formula; space group; case; functional; remark; result
Pr3Cu4Sn4; Immm; (011) surface; DFT-r2SCAN; -; r²SCAN adsorption energy E_ads of molecularly adsorbed H2 -0.18 eV
Ba-Ir compound BaIr; R-3m, #166; -; DFT-r2SCAN; -; total magnetic moment per atom 0.41 μ_B/atom
lanthanum holmium silicide LaHo2Si4; Immm, #71; -; DFT-r2SCAN; -; "rigidity modulus 65 GPa; E-modulus 158 GPa"
Zr3Ta3N; Fd-3m; (111) surface; RPBE; -; DFT-RPBE adsorption energy E_ads of O -3.08 eV
Mn-Co-Al compound Mn2CoAl; F-43m, #216; -; DFT-r2SCAN; -; "rigidity modulus 93 GPa; E-modulus 216 GPa"
strontium niobium oxide SrNb4O6; P4/mmm, #123; -; DFT-r2SCAN; -; "rigidity modulus 114 GPa; E-modulus 289 GPa"
Y-Zr-Ru compound YZr4Ru5; R-3m, #166; -; DFT-r2SCAN; -; cell volume per atom 17.8 Å3/atom
cesium bismuth selenide Cs2Bi4Se7; P2_1/m, #11; -; DFT-HSE06; -; "calculated lowest direct bandgap 1.29 eV; calculated band-gap energy (incl. SOC) 0.73 eV"
calcium titanium tin oxide CaTi2SnO6; Amm2, #38; -; DFT-r2SCAN; with spin-orbit coupling; energy relative to competing phases 41 meV atom⁻¹
β-ZrNI; -; -; evGW0; -; calculated band gap 2.14 eV
Np2Ni3Si5; Ibam; -; DFT-r2SCAN; -; "largest atom-resolved magnetic moment 3.50 μ_B; magnetic polarization J 0.00 T; spin polarization ratio at the Fermi energy (absolute value) 0.00 %; energy gain of the FM state over the most stable alternative spin configuration -5 meV per magnetic atom"
KSr2TaO5; Immm; (011) surface; r²SCAN+rVV10; -; "semilocal EA -0.21 eV; ionization energy (IE) calculated with a semilocal XC functional 3.69 eV"